Within r2SCAN, Cu1 F5 Mg1 (space group C2/c, No. 15) is found to have a shear modulus of 34 GPa and a Young's modulus of 91 GPa.

K2PtCl6-type Rb₂TiCl₆ was studied in r2SCAN+rVV10, where its shear modulus equals 10 GPa and its Young's modulus equals 26 GPa.

Hf2 Ir1 Mn1 (space group Fm3̄m, No. 225) was studied in r2SCAN, where its shear modulus equals 104 GPa and its Young's modulus equals 265 GPa.

CaPr2Ta2N6 (space group I4/mmm) was studied in r2SCAN, where its shear modulus equals 79 GPa and its Young's modulus equals 202 GPa.

Ca2 In3 Sn3 (space group Pmmm, No. 47) was studied in r2SCAN, where its shear modulus equals 15 GPa and its Young's modulus equals 41 GPa.

C1 N3 Ti4 (space group I4/mmm, No. 139) was studied in r2SCAN, where its shear modulus equals 210 GPa and its Young's modulus equals 507 GPa.

Within r2SCAN+rVV10, Ag1 Ga1 Se1 Te1 (space group I2₁2₁2₁, No. 24) is found to have a shear modulus of 16 GPa and a Young's modulus of 43 GPa.

Ni1 O8 V3 (space group P1, No. 1) was studied in r2SCAN+U, where its shear modulus equals 62 GPa and its Young's modulus equals 164 GPa.

ZrSbH (space group P4/nmm) was studied in r2SCAN, where its shear modulus equals 65 GPa and its Young's modulus equals 162 GPa.

Au3 Ca1 Pd2 (space group P6/mmm, No. 191) was studied in r2SCAN, where its shear modulus equals 45 GPa and its Young's modulus equals 121 GPa.

Li1 Mg6 O8 Sc1 (space group Fm3̄m, No. 225) was studied in r2SCAN, where its shear modulus equals 117 GPa and its Young's modulus equals 281 GPa.

Within r2SCAN+rVV10, Ag1 Bi15 Ge16 Te48 (space group C2, No. 5) is found to have a shear modulus of 12 GPa and a Young's modulus of 30 GPa.

Within r2SCAN+rVV10, Ca1 Mg2 N2 (space group P3̄m1, No. 164) is found to have a shear modulus of 84 GPa and a Young's modulus of 202 GPa.

Ti₂PbC MAX phase was studied in r2SCAN, where its shear modulus equals 81 GPa and its Young's modulus equals 201 GPa.

Br6 Cs1 Sc2 (space group C2/m, No. 12) was studied in r2SCAN+rVV10, where its shear modulus equals 7 GPa and its Young's modulus equals 18 GPa.

Within r2SCAN, Mn1 Nb1 (space group Pm3̄m, No. 221) is found to have a shear modulus of 106 GPa and a Young's modulus of 277 GPa.

Within r2SCAN, In1 Ni6 Si1 (space group P4/mmm, No. 123) is found to have a shear modulus of 83 GPa and a Young's modulus of 219 GPa.

Nb1 O5 Sb1 (space group C2/c, No. 15) was studied in r2SCAN, where its shear modulus equals 101 GPa and its Young's modulus equals 259 GPa.

Within r2SCAN, Al2 Mg1 N4 Si1 (space group Pc, No. 7) is found to have a shear modulus of 121 GPa and a Young's modulus of 301 GPa.

Within r2SCAN+U, Lu1 O32 Ti7 V16 (space group I4̄2m, No. 121) is found to have a shear modulus of 61 GPa and a Young's modulus of 165 GPa.

Within r2SCAN, Au2 Pd3 Tb1 (space group Cmmm, No. 65) is found to have a shear modulus of 50 GPa and a Young's modulus of 134 GPa.

Sb4 Tc3 (space group C2/m, No. 12) was studied in r2SCAN, where its shear modulus equals 68 GPa and its Young's modulus equals 170 GPa.

In1 Ni6 Zn3 (space group P2₁/m, No. 11) was studied in PBEsol, where its shear modulus equals 64 GPa and its Young's modulus equals 171 GPa.

Within r2SCAN, B1 Co4 U1 (space group P6/mmm, No. 191) is found to have a shear modulus of 82 GPa and a Young's modulus of 213 GPa.